Computed values

Ta dopant at the fcc-Cu Σ27[1-10](115) STGB, solute on the Cu site 2.6 Å away from the interface plane, boundary area of 1.00 nm² per solute atom / r²SCAN (remark: this method missed its lab check) / energy change on moving the solute from a substitutional site in bulk Cu to the segregation site: -0.04 eV